| Compound | Symmetry | System | Method | Remark | Result |
|---|---|---|---|---|---|
| GaNi6Mn | P4/mmm | -2.4% [001] uniaxial strain | WC | - | density of states within about 0.2 eV of the Fermi level 0.907 states/eV per atom; spin polarisation near the Fermi level -18.58 %; largest spin moment on one atom 2.957 μB |
| CrTlCs2F6 | Fm-3m | - | DFT (r2SCAN) | - | shear modulus (Hill average) 16.31 GPa; Young's modulus (Hill average) 43.29 GPa; elastic constant C11 77.67 GPa; elastic constant C12 23.70 GPa; elastic constant C44 11.50 GPa; largest spin moment on one atom 2.557 μB |
| Rh7Ag | Fm-3m | - | LAK | doubtful: it includes the strain energy of another functional's geometry | formation energy 0.18 eV/atom |
| Ni2PdPtMn4 | Cmmm | 10 GPa | DFT-PBEsol | - | volume 11.4 Å³/atom |